alpha-Al2O3 [R-3c], oxygen–carbon complex (O_i–C_Al), charge +2, C1 symmetry, atom: the defect's O, with 1 O and 1 C as neighbours by r2SCAN → ∠O–O–C 113 °